Computed values

r²SCAN run on AlAs in F-43m, Zn on Al's site at the antiphase boundary on (110), after sliding sideways from the ideal structure, charge -1 finished: nearest-neighbor distance of Zn on the site nearest the fault plane = 2.405 angstrom, Zn nearest-neighbour distance far from the fault plane = 2.45 angstrom